r2SCAN gives the Sc-Ru-Ga compound Sc8RuGa2 [C2/m] a mean Bader effective charge QB of Sc of 1.18 e, a mean Bader effective charge QB of Ru of -4.02 e and a mean Bader effective charge QB of Ga of -2.71 e.
r²SCAN+rVV10 gives C10H20O4 [P-1] a mean Bader effective charge QB of C of 0.31 e, a mean Bader effective charge QB of H of 0.08 e and a mean Bader effective charge QB of O of -1.17 e.
r2SCAN gives CrCo2Zn [P4/mmm] a mean Bader effective charge QB of Cr of 0.62 e, a mean Bader effective charge QB of Co of -0.35 e and a mean Bader effective charge QB of Zn of 0.09 e.
r2SCAN gives the Ba-Au-Ga-Sn compound Ba2AuGa3Sn4 [P-4m2] a mean Bader effective charge QB of Ba of 1.30 e, a mean Bader effective charge QB of Au of -0.97 e, a mean Bader effective charge QB of Ga of -0.23 e and a mean Bader effective charge QB of Sn of -0.23 e.
r²SCAN+rVV10 predicts that Na3Sr3AlAs4 [P63mc] has a mean Bader effective charge QB of Na of 0.81 e, a mean Bader effective charge QB of Sr of 1.39 e, a mean Bader effective charge QB of Al of 1.92 e and a mean Bader effective charge QB of As of -2.13 e.
r2SCAN gives Ac2MgHfO6 (actinium magnesium hafnium oxide) [P2_1/c] a mean Bader effective charge QB of Mg of 1.76 e, a mean Bader effective charge QB of Ac of 2.26 e, a mean Bader effective charge QB of Hf of 2.62 e and a mean Bader effective charge QB of O of -1.48 e.
r2SCAN gives FrSr2Nb3O10 (francium strontium niobium oxide) [P4/mmm] a mean Bader effective charge QB of Fr of 0.91 e, a mean Bader effective charge QB of Sr of 1.64 e, a mean Bader effective charge QB of Nb of 2.84 e and a mean Bader effective charge QB of O of -1.27 e.
r2SCAN predicts that the Ti-Mo-Ga compound TiMo2Ga [Ama2] has a mean Bader effective charge QB of Ti of 1.17 e, a mean Bader effective charge QB of Mo of -0.26 e and a mean Bader effective charge QB of Ga of -0.66 e.
r2SCAN predicts that CaLaY2Ru [P4/mmm] has a mean Bader effective charge QB of Ca of 1.00 e, a mean Bader effective charge QB of La of 0.74 e, a mean Bader effective charge QB of Y of 0.63 e and a mean Bader effective charge QB of Ru of -2.99 e.
r2SCAN predicts that the Pd-Cu-Ga compound Pd2CuGa [P4/mmm] has a mean Bader effective charge QB of Pd of -0.41 e, a mean Bader effective charge QB of Cu of 0.20 e and a mean Bader effective charge QB of Ga of 0.63 e.
r2SCAN gives TlAlCr2O8 [C2/m] a mean Bader effective charge QB of Tl of 0.92 e, a mean Bader effective charge QB of Al of 2.61 e, a mean Bader effective charge QB of Cr of 2.22 e and a mean Bader effective charge QB of O of -1.00 e.
r²SCAN+rVV10 gives C22H44N2O4 [P-1] a mean Bader effective charge QB of C of 0.29 e, a mean Bader effective charge QB of H of 0.03 e, a mean Bader effective charge QB of O of -1.22 e and a mean Bader effective charge QB of N of -1.32 e.
r2SCAN gives the Zr-Ru-Zn compound Zr6RuZn5 [Cmmm] a mean Bader effective charge QB of Zr of 1.23 e, a mean Bader effective charge QB of Ru of -2.00 e and a mean Bader effective charge QB of Zn of -1.07 e.
r²SCAN+rVV10 gives C4H7CuNO5 [P2_1/c] a mean Bader effective charge QB of N of -1.11 e, a mean Bader effective charge QB of H of 0.30 e, a mean Bader effective charge QB of Cu of 1.20 e, a mean Bader effective charge QB of C of 1.00 e and a mean Bader effective charge QB of O of -1.24 e.
r2SCAN gives Zr6CuC4 (zirconium copper carbide) [Cmcm] a mean Bader effective charge QB of Zr of 1.71 e, a mean Bader effective charge QB of Cu of -1.79 e and a mean Bader effective charge QB of C of -2.11 e.
r2SCAN predicts that Ca2CePaP4 (calcium cerium protactinium phosphide) [P2/m] has a mean Bader effective charge QB of Ca of 1.45 e, a mean Bader effective charge QB of Ce of 1.69 e, a mean Bader effective charge QB of Pa of 2.01 e and a mean Bader effective charge QB of P of -1.65 e.